{"formula": "second transition state in the aqueous cleavage of the Ge-Ge bond of GeH2-Ge on an edge of a ten-atom cage cut from germanium and capped with H, as on a (100) face (a cluster model of germanium) by OH⁻", "case": "3 further explicit waters, etchant at 1 mol/L, direct path with no adduct; at this point: H transfer", "xc": "ωB97M-V/SMD//B3LYP-D4", "intrinsic atomic orbital charge on the central Ge [e]": 0.69, "intrinsic atomic orbital charge on the leaving Ge [e]": -0.12}